Calculated properties

Crystal, Case, Theory, "Δz(SiF3, t = 16.3 fs) [Å]", "Δz(SiF3, t = 34.3 fs) [Å]", "Δz(SiF3, t = 55.3 fs) [Å]", "Δz(SiF3, t = 85.3 fs) [Å]", "Δz(SiF3, t = 134.8 fs) [Å]"
"Si(100)-(2×1), with one H on each dimer atom, then modified (added HF: 3.4 per nm²)", "recoil ejection of SiF3 from the surface, kick along the outward normal to the group SiF3 as a whole, which has 1 Si-Si bond to the surface and whose Si lies 1.08 Å below the highest atom, 1.18 nm² cell at 0 K, one trajectory after a recoil of 4.776 eV", r²SCAN molecular dynamics, 0.52, 1.02, 1.51, 2.02, 2.50